HSE06 gives C<sub>6</sub>H<sub>10</sub>Cu<sub>4</sub>I<sub>4</sub>N<sub>8</sub>S<sub>2</sub> in P-1 a computed monolayer band gap of 2.90 eV. HSE06 predicts that a substitutional Ca impurity at the Y site (Ca<sub>Y</sub>) in cubic Y<sub>2</sub>O<sub>3</sub> in Ia-3 (remark: shallow levels aren't counted) has a lower limit of the stable charge-state range of -1 e. r2SCAN with HSE06 band edges gives an O vacancy defect (Vac<sub>O</sub>) in Ba<sub>2</sub>Y(CO<sub>3</sub>)<sub>2</sub>F<sub>3</sub> in Pbcn (site 8d at 0.2 0.12 0.86) (remark: further charges may be stable) an E<sub>ZPL</sub> (electron capture, initial charge +1) of 4.41 eV, a d<sub>FC</sub> (electron capture, initial charge state +1) of 1.91 eV, a mean phonon energy ħω for electron capture at q = +1 of 101 meV, a classical electron capture barrier for charge state +1 of 0.82 eV, an emission peak energy for radiative electron capture in charge state +1 of 2.51 eV and a full width at half maximum of the emission band at 300 K for electron capture at charge +1 of 1.06 eV. r2SCAN+rVV10 predicts that the (010) face of Zn<sub>2</sub>MnTe<sub>3</sub> in Cc (terminated by ZnMnTe<sub>2</sub> over Zn<sub>2</sub>Te<sub>2</sub>) has a tensile surface stress τ averaged over in-plane directions of 0.2 N/m.